Formula	Space group	Case	Functional	ΔH_f [eV/atom]	measured
Fe2Ga3N5	I-4m2	-	DFT (r2SCAN)	-0.42	-
Bi(CO3)F	Amm2	-	rev-vdW-DF2	-1.67	-
Ti3Ni11H2	Cmmm	-	DFT (r2SCAN)	-0.33	-
Na2CaTa2Nb2O8	Pbcm	-	DFT (r2SCAN)	-2.67	-
Na4Li8Sn3Sb	R3m	-	DFT (r2SCAN)	-0.42	-
Ga4SiO8	C2/m	-	DFT (r2SCAN)	-2.24	-
BaLaMgTaO6	P21	-	DFT (r2SCAN)	-3.39	-
La2YMg2	I4/mmm	-	DFT-PBEsol	-0.06	-
NdNbO4	I41/amd	-	r²SCANh	-3.33	-
orthorhombic PdSn	-	-	DFT (r2SCAN)	-0.51	-
MgSc2WN4	P63/mmc	-	DFT (r2SCAN)	-1.49	-
WBO3	P6322	-	r²SCAN+U	-2.11	-
Ta2CN	R3m	-	DFT (r2SCAN)	-0.89	-
HgGe2Si2O7	P-1	-	hybrid DFT (HSE06)	-2.04	-
Mn2HS	Cmcm	-	DFT (r2SCAN)	-0.46	-
LaThRu2As2O2	P4mm	-	DFT (r2SCAN)	-2.14	-
CdGeP2	Pna21	-	DFT (r2SCAN)	-0.17	CdGeP2 (I-42d): formation enthalpy = -0.252 eV/atom
Sc2CBr	R-3m	-	DFT (r2SCAN)	-1.18	-
InO	I4/mmm	-	DFT (r2SCAN)	-1.55	-
Tl2Ba2Mg11Sb2F34	P-1	-	DFT (r2SCAN)	-3.45	-
TiBi4	P4/mcc	-	r²SCAN+rVV10	-0.05	-
Ti2VMo2	I4/mmm	-	DFT (r2SCAN)	-0.03	-
Hf3Be4C5	R-3m	-	DFT (r2SCAN)	-0.64	-
TiNbB4	Cmcm	-	DFT (r2SCAN)	-0.96	-
(SF3)(BF4)	P213	treated as non-magnetic	r²SCAN+rVV10	-2.39	(SF3)(BF4) (phase not stated): formation enthalpy = -2025 kJ/mol (298 K)
Zn3MoO4	P-4m2	-	r²SCAN+U	-1.61	-
InZrS3	P-31m	-	r²SCAN+rVV10	-1.28	-
La2Cu3Ga5	P4mm	-	DFT (r2SCAN)	-0.52	-
ScMo(BO3)2	R-3	-	DFT (r2SCAN)	-2.72	-
Sc3AlTe6	R3	-	DFT (r2SCAN)	-1.14	-
KCuO2	Pmmm	-	DFT (r2SCAN)	-1.13	-
InTeSe	P21/c	-	r²SCAN+rVV10	-0.39	-